Simulation summary

r2SCAN predicts that Rh₃Ru (Pmmm) has a theoretical density of 12.41 g/cc, a mean nearest-neighbor separation of 2.662 Å, an a of 2.683 Å, a unit-cell edge length b of 3.805 Å, a cell parameter along the c axis of 5.371 Å and an average of the 12 shortest interatomic distances from the Rh site of 2.689 Å.
r2SCAN gives CoNb₃ (Fm3̄m) a lowest ω_opt(Γ) (< 0 if imaginary) of 180.7 1/cm.
r2SCAN+rVV10 gives C15 Laves phase Pd₂Ba (Fd3̄m) a formation energy from the elements of -0.66 eV per atom.
PBEsol gives NbLi₅O₅ (C2/m) (remark: without LO-TO splitting) a top zone-centre optical mode of 721 1/cm.
GAM predicts that NbLaBa₂O₆ (R3̄) has a calculated E_gap of 3.18 eV.
r2SCAN+D3(BJ) predicts that GeSbSe3 (R-3) has an a of 6.771 Å, a cell parameter along the c axis of 20.25 Å, a theoretical density of 5.344 g/cc, a mean nearest-neighbor separation of 2.477 Å, a distance from germanium to the closest atom in its first coordination shell of 2.371 Å and a d_max from Ge to its first coordination shell of 2.376 Å.
SevenNet-l3i5 (machine-learned potential) predicts that Al2TeSe (C2) has a transverse elastic wave velocity in the polycrystal of 2.597 km s⁻¹ and an elastic Debye temperature θD of 304.4 K.
r2SCAN+D4 predicts that CuNaC₂ (P4/mmm) (+1% strain along [100], no Poisson relaxation) (remark: doubtful) has a static relative permittivity of 6.5.
r2SCAN gives ZrN (P6̄2m) (with the lattice vectors of ZrO) a mean nearest-neighbor separation of 2.209 Å and an average of the 5 shortest interatomic distances from the N site of 2.241 Å.
MACE-MPA-0 (machine-learned potential) predicts that Al₂MgO₄ spinel (uniaxial strain ε = +1.2% along [111]) has an E_strain of 1.453 meV/atom and a tension-positive uniaxial stress of 3.997 GPa.
LDA gives ordered In₀.₂₅Ga₀.₇₅N (R3m) an average volume per atom of 12.2 Å^3/atom.
r2SCAN+D3(BJ) predicts that KHBr₂ (R3̄m) (with the lattice vectors of KHCl₂) has a lowest ω_opt(Γ) (< 0 if imaginary) of 79.68 1/cm, a one-third of the trace of the high-frequency dielectric tensor of 2.531, a long-wavelength index of refraction (isotropic average) of 1.591 and an optical birefringence (extraordinary minus ordinary) of 0.266.
HSE06 predicts that SnCdPb₃S₅ (R3m) (uniaxial strain ε = -0.5% along [0001]) has a lowest ω_opt(Γ) (< 0 if imaginary) of 24.31 1/cm.
M06-SX gives PtV₆Si (Pm3̄) a calculated E_gap of 0.00 eV.
LDA predicts that ZrGe (Cmcm) has a density of states within about 0.2 eV of the Fermi energy of 0.318 states/eV per atom and a mean Fermi velocity ⟨vF⟩ of 4.410 10⁵ m/s.
LDA predicts that In₂SSe₂ (Imm2) (remark: doubtful: it includes the strain energy of another functional's geometry) has a formation energy from the elements of -0.50 eV per atom.